hexagonal Hf2CSb (P63/mmc)
functional: HSE06 with spin-orbit coupling
E_g(HSE06) − E_g(HSE06+SOC): 0.00 eV
band gap calculated using HSE06 without spin–orbit coupling: 0.00 eV